formula & space group & system & method & remark & result \\
\hline
Y2SbTe & P4/mmm & (110) surface, 18.3 Å film & HSE06 & doubtful: it includes the strain energy of another functional's geometry & surface energy per unit area 0.47 J/m2 \\
(001) Ti₃Nb₂ surface & I4/mmm, no. 139 & d_slab = 7.3 Å & r2SCAN & - & density of electronic states g(E) within roughly 0.2 eV on either side of the Fermi level 1.986 states/eV per atom \\
Mg₅Rh₆Sn & C2/m, no. 12 & - & GAM & - & density of electronic states g(E) within roughly 0.4 eV on either side of the Fermi level 0.528 states/eV per atom \\
Sc4Ru3Pd & P4/mmm & neutral Ru vacancy (site 1 of 3), 32-atom cell & HSE06 & - & density of electronic states g(E) within roughly 0.4 eV on either side of the Fermi level 0.417 states/eV per atom \\